- bare RuAl(110) surface, ordered monolayer of the alcohol C18H38O (R-OH → RO* + ½ H2, R = octadecyl), 5.32 molecules per square nanometre, with 2 in the computational cell: BEEF-vdW on rev-vdW-DF2 geometries (remark: not checked against measurements; r2SCAN+rVV10's magnetism here may be an artefact) reaction energy per molecule (from the uncoated surface and the gas, negative if favourable) -1.70 eV, work function of the uncoated surface 4.91 eV
- bare AlN(10-10) surface, ordered monolayer of the thiol C10H5F17S (R-SH → RS* + H*, R = 1H,1H,2H,2H-perfluorodecyl, H* on a surface anion), 3.24 molecules per square nanometre, with 1 in the computational cell: optB88-vdW on rev-vdW-DF2 geometries (remark: not checked against measurements) reaction energy per molecule (from the uncoated surface and the gas, negative if favourable) -4.30 eV
- bare Ni(111) surface, ordered monolayer of the amine C10H6F17N (R-NH2 → RNH2*, R = 1H,1H,2H,2H-perfluorodecyl), 3.21 molecules per square nanometre, with 1 in the computational cell: rev-vdW-DF2 (remark: not checked against measurements) reaction energy per molecule (from the uncoated surface and the gas, negative if favourable) -1.66 eV, reaction energy per area (from the uncoated surface and the gas, negative if favourable) -5.3 eV/nm², work function of the uncoated surface 5.38 eV
- bare TiC(100) surface, ordered monolayer of the phosphonic acid C12H27O3P (R-PO(OH)2 → RPO3H* + ½ H2, R = dodecyl), 3.57 molecules per square nanometre, with 1 in the computational cell: optB88-vdW on rev-vdW-DF2 geometries (remark: not checked against measurements) reaction energy per molecule (from the uncoated surface and the gas, negative if favourable) -3.33 eV
- bare rutile SnO2(110), ordered monolayer of the phosphonic acid C11H25O3P (R-PO(OH)2 → RPO3H* + H*, R = undecyl, H* on a surface anion), 2.33 molecules per nm², 1 per cell: rev-vdW-DF2 (remark: not checked against measurements; sensitive to the slab's thickness; protons moved, so the layer isn't quite the equation's product) reaction energy per molecule (from the uncoated surface and the gas, negative if favourable) -4.45 eV, reaction energy per area (from the uncoated surface and the gas, negative if favourable) -10.4 eV/nm²
- bare Ag(111), ordered monolayer of the carboxylic acid C12H25NO2 (R-COOH → RCOO* + ½ H2, R = 11-aminoundecyl), 3.97 molecules per nm², 2 per cell: optB88-vdW on rev-vdW-DF2 geometries (remark: not checked against measurements) reaction energy per molecule (from the uncoated surface and the gas, negative if favourable) -1.76 eV
- bare Al(111) surface, ordered monolayer of the alcohol C12H26O (R-OH → RO* + ½ H2, R = dodecyl), 4.15 molecules per square nanometre, with 2 in the computational cell: r2SCAN+rVV10 on rev-vdW-DF2 geometries (remark: not checked against measurements; a thicker slab binds a little more weakly) reaction energy per molecule (from the uncoated surface and the gas, negative if favourable) -2.01 eV
- bare β-Mo2N(001), ordered monolayer of the thiol C18H38S (R-SH → RS* + ½ H2, R = octadecyl), 3.69 molecules per nm², 2 per cell: r2SCAN+rVV10 on rev-vdW-DF2 geometries (remark: not checked against measurements; r2SCAN+rVV10's magnetism here may be an artefact; the uncoated surface has a lower, rebuilt form) reaction energy per molecule (from the uncoated surface and the gas, negative if favourable) -3.77 eV
- bare Rh(111) surface, ordered monolayer of the alkyne C8H6 (R-C≡CH → RCC* + ½ H2, R = phenyl), 3.22 molecules per square nanometre, with 1 in the computational cell: BEEF-vdW on rev-vdW-DF2 geometries (remark: not checked against measurements) reaction energy per molecule (from the uncoated surface and the gas, negative if favourable) -1.76 eV, work function of the uncoated surface 5.37 eV
- bare Co(0001) surface, ordered monolayer of the phosphonic acid C11H26NO3P (R-PO(OH)2 → RPO3H* + ½ H2, R = 11-aminoundecyl), 3.17 molecules per square nanometre, with 1 in the computational cell: r2SCAN+rVV10 on rev-vdW-DF2 geometries (remark: not checked against measurements) reaction energy per molecule (from the uncoated surface and the gas, negative if favourable) -2.76 eV, work function of the uncoated surface 5.11 eV
- bare Cu(110) surface, ordered monolayer of the carboxylic acid C9H18O2 (R-COOH → RCOO* + ½ H2, R = octyl), 5.58 molecules per square nanometre, with 1 in the computational cell: r2SCAN+rVV10 on rev-vdW-DF2 geometries (remark: not checked against measurements; a thicker slab binds a little more weakly) reaction energy per molecule (from the uncoated surface and the gas, negative if favourable) -2.00 eV
- bare Ta(110) surface, ordered monolayer of the carboxylic acid C12H25NO2 (R-COOH → RCOO* + ½ H2, R = 11-aminoundecyl), 3.72 molecules per square nanometre, with 2 in the computational cell: rev-vdW-DF2 (remark: not checked against measurements; a carboxylate has bent over, and binds through its carbon too) reaction energy per molecule (from the uncoated surface and the gas, negative if favourable) -4.44 eV, reaction energy per area (from the uncoated surface and the gas, negative if favourable) -16.5 eV/nm²
- bare anatase TiO2(101), ordered monolayer of the alcohol C10H5F17O (R-OH → RO* + H*, R = 1H,1H,2H,2H-perfluorodecyl, H* on a surface anion), 2.07 molecules per nm², 2 per cell: r2SCAN+rVV10 on rev-vdW-DF2 geometries (remark: not checked against measurements) reaction energy per molecule (from the uncoated surface and the gas, negative if favourable) -1.84 eV
- bare WC(0001), ending in W, ordered monolayer of the thiol C18H38S (R-SH → RS* + ½ H2, R = octadecyl), 5.47 molecules per square nanometre, with 2 in the computational cell: optB88-vdW on rev-vdW-DF2 geometries (remark: not checked against measurements) reaction energy per molecule (from the uncoated surface and the gas, negative if favourable) -4.21 eV
- bare rutile GeO2(110), ordered monolayer of the phosphonic acid C4H11O3P (R-PO(OH)2 → RPO3H* + H*, R = butyl, H* on a surface anion), 3.74 molecules per nm², 2 per cell: optB88-vdW on rev-vdW-DF2 geometries (remark: not checked against measurements; sensitive to the slab's thickness; a proton has passed between the heads, so the equation gives their average form) reaction energy per molecule (from the uncoated surface and the gas, negative if favourable) -3.03 eV
- bare GaN(10-10), ordered monolayer of the amine C18H39N (R-NH2 → RNH2*, R = octadecyl), 3.04 molecules per nm², 1 per cell: BEEF-vdW on rev-vdW-DF2 geometries (remark: not checked against measurements; protons moved, so the layer isn't quite the equation's product) reaction energy per molecule (from the uncoated surface and the gas, negative if favourable) -2.90 eV
- adsorbate-free wurtzite-structure ZnO(10-10), ordered monolayer of the carboxylic acid C8H8O2 (R-COOH → RCOO* + H*, R = benzyl, H* on a surface anion), 2.98 molecules per square nanometre, with 1 in the computational cell: BEEF-vdW on rev-vdW-DF2 geometries (remark: not checked against measurements) reaction energy per molecule (from the uncoated surface and the gas, negative if favourable) -2.46 eV
- 4H-SiC (0001) bearing a single OH on each uppermost Si atom, ordered monolayer of the aminosilane C14H16F17NSi (O-H* + R-SiMe2(NMe2) → O-SiMe2R* + HNMe2, R = 1H,1H,2H,2H-perfluorodecyl), 2.44 molecules per square nanometre, with 1 in the computational cell: BEEF-vdW on rev-vdW-DF2 geometries (remark: not checked against measurements; on the hexagonally stacked one of this polytype's two terraces) reaction energy per molecule (from the uncoated surface and the gas, negative if favourable) -0.67 eV
- bare ZrN(100) surface, ordered monolayer of the amine C4H11N (R-NH2 → RNH2*, R = butyl), 4.77 molecules per square nanometre, with 1 in the computational cell: BEEF-vdW on rev-vdW-DF2 geometries (remark: not checked against measurements) reaction energy per molecule (from the uncoated surface and the gas, negative if favourable) -0.93 eV, work function of the uncoated surface 2.71 eV
- uncoated hexagonal La2O3 (0001), ordered monolayer of the thiol C6H6S (R-SH → RS* + H*, R = phenyl, H* on a surface anion), 4.99 molecules per square nanometre, with 2 in the computational cell: rev-vdW-DF2 (remark: not checked against measurements; includes a rearrangement of the surface) reaction energy per molecule (from the uncoated surface and the gas, negative if favourable) -1.31 eV, reaction energy per area (from the uncoated surface and the gas, negative if favourable) -6.6 eV/nm²
- bare tetragonal SrTiO3(001), SrO-ended, ordered monolayer of the amine C10H6F17N (R-NH2 → RNH2*, R = 1H,1H,2H,2H-perfluorodecyl), 1.65 molecules per nm², 1 per cell: BEEF-vdW on rev-vdW-DF2 geometries (remark: not checked against measurements) reaction energy per molecule (from the uncoated surface and the gas, negative if favourable) -1.38 eV
- pristine (010) surface of β-Ga2O3, ordered monolayer of the amine C8H19N (R-NH2 → RNH2*, R = octyl), 4.37 molecules per square nanometre, with 3 in the computational cell: rev-vdW-DF2 (remark: not checked against measurements; the uncoated surface has a lower, rebuilt form; includes a rearrangement of the surface) reaction energy per molecule (from the uncoated surface and the gas, negative if favourable) -2.17 eV, reaction energy per area (from the uncoated surface and the gas, negative if favourable) -9.5 eV/nm²
- bare Re(0001) surface, ordered monolayer of the carboxylic acid C19H38O2 (R-COOH → RCOO* + ½ H2, R = octadecyl), 4.36 molecules per square nanometre, with 2 in the computational cell: rev-vdW-DF2 (remark: not checked against measurements) reaction energy per molecule (from the uncoated surface and the gas, negative if favourable) -2.90 eV, reaction energy per area (from the uncoated surface and the gas, negative if favourable) -12.6 eV/nm², work function of the uncoated surface 5.28 eV
- bare Au(111) surface, ordered monolayer of the sulfonic acid C8H18O3S (R-SO3H → RSO3* + ½ H2, R = octyl), 3.92 molecules per square nanometre, with 2 in the computational cell: rev-vdW-DF2 (remark: not checked against measurements; without the herringbone reconstruction) reaction energy per molecule (from the uncoated surface and the gas, negative if favourable) -0.68 eV, reaction energy per area (from the uncoated surface and the gas, negative if favourable) -2.7 eV/nm², work function of the uncoated surface 5.49 eV